Calculated properties

Compound, Space group, Theory, Density [g/cm³], Energy above competing phases [meV/atom]
CaAu(BF4)F6, P3, optB88-vdW, 3.60, 36